Ca1 S2 Sn1 [Fd-3m, no. 227] / LDA (remark: doubtful: it includes the strain energy of another functional's geometry) / E_form: -1.5 eV atom⁻¹
Hf3Fe2Ni [I4/mmm] / r2SCAN / volume per atom: 15 Å^3/atom